First-principles data

## elementary step CH$_3$CH(CH$_3$)OH* + * → CH$_3$C(CH$_3$)OH* + H* on W(110)
optB88-vdW//rev-vdW-DF2 results
remark: the same calculation in rev-vdW-DF2 missed its lab check
E$_{TS}$ − E$_{IS}$, with the adsorbed reactant as initial state: 0.95 eV
transition-state energy relative to the gas-phase reactant: -0.14 eV

## HfSiO4 [I41/amd], S on O's site
DD-RSH-CAM results
remark: a further charge may be stable
highest stable charge q: 4 e
lowest stable charge state: -2 e

## GaAs (gallium monoarsenide), silicon substitutional on arsenic (Si$_{\mathrm{As}}$)
DD-RSH-CAM results
remark: this method missed its lab check
highest stable charge q: 0.00 e
lowest stable charge state: -1 e

## Ge in place of one W atom 3.1 Å below the Si-terminated tetragonal WSi2(112) surface
r2SCAN+rVV10 on rescaled rev-vdW-DF2 geometries results
remark: the same calculation in rev-vdW-DF2 missed its lab check on pure metals; metastable, as a structure with a displaced host atom lies lower
substitutional formation energy E$_{form}$ (Ge supplied by solid germanium, W removed to solid tungsten): 3.84 eV
solute segregation energy (zero at the corresponding site 5.1 Å deep, negative where this site is more stable): -0.67 eV

## smooth, adsorbate-free (210)-oriented BCC Mo surface, minimal surface repeat unit
r2SCAN results
remark: not checked against measurements
probability of electron reflection into another band: 0.41

## gaseous c-C4HF7, name: heptafluorocyclobutane
ωB97M-V//ωB97X-D3(BJ) results
weight of C 2p AOs in the MO of the attached electron (strongly stretched anion): 52 %
weight of F 2p AOs in the MO of the attached electron (strongly stretched anion): 37 %
share of the extra electron's orbital in the much stretched anion that lies outside the free atoms' occupied shells: 5 %
root-mean-square radius of the extra electron's orbital in the much stretched anion: 1.7 Å

## gaseous IrMe3, name: trimethyliridium
binary-encounter-Bethe (BEB) theory on Hartree-Fock orbitals with an ωB97M-V threshold results
remark: not checked against measurements; Hartree-Fock's electronic state may differ from DFT's
total electron ionization cross section at 50 eV: 15.4 Å²
total electron ionization cross section at 70 eV: 16.1 Å²
total electron ionization cross section at 100 eV: 15.6 Å²
total electron ionization cross section at 200 eV: 12.3 Å²
total electron ionization cross section at 500 eV: 7.21 Å²
total electron ionization cross section at 1000 eV: 4.37 Å²

## gas-phase dissociative electron attachment e⁻ + EtC≡CEt → CH3CH2CCCH2 + CH3⁻, parent molecule: 3-hexyne
r2SCAN-D4//ωB97X-D3(BJ) results
remark: not checked against measurements
thermodynamic threshold (T = 0 K): 2.93 eV

## β-trisilicon tetranitride [P6$_3$/m], platinum substitutional on silicon (Pt$_{\mathrm{Si}}$), charge -1, spin 1/2, about C1 symmetry, nucleus: Pt with 4 N at 1.97 to 2.12 Å, part of the defect and with the most spin
DD-PBE0 on HSE06 geometries results
remark: transition-metal guests' couplings missed their lab check; much of the isotropic part may be the PAW potential's error; the orbital term is left out, and may be large
isotropic ¹⁹⁵Pt hyperfine coupling constant A$_{iso}$: -514 MHz

## InP (indium monophosphide) [F-43m], C_In at the ISF on the (111) plane, charge state +1
r2SCAN (VASP) results
Bader charge on C at the site closest to the fault plane: -0.9 e
minimum C–P separation for the site nearest the fault plane: 1.987 Å
off-center displacement of C at the site closest to the fault plane: 0.03 Å
QTAIM charge of C at a site remote from the fault: -0.9 e
shortest nearest-neighbour distance d(C–P) at a site remote from the fault: 1.988 Å
C off-site displacement (far from the fault plane): 0.01 Å

## single gas-phase pair of neutral Au atoms, head-on impact, CM-frame energies, lowest electronic state obtained
scalar-relativistic r2SCAN results
remark: not checked against measurements
distance of closest approach at 1 eV: 1.999 Å
distance of closest approach at 3 eV: 1.919 Å
distance of closest approach at 10 eV: 1.761 Å
distance of closest approach at 30 eV: 1.555 Å
distance of closest approach at 100 eV: 1.292 Å
distance of closest approach at 300 eV: 1.041 Å

## dissociation of adsorbed CH$_3$C(CH$_3$)NC into adsorbed CH$_3$C(CH$_2$)NC and H on the Ni/Si-terminated NiSi(111) surface
rev-vdW-DF2 results
remark: this method missed its lab check
E$_{TS}$ − E$_{IS}$, with the adsorbed reactant as initial state: 1.49 eV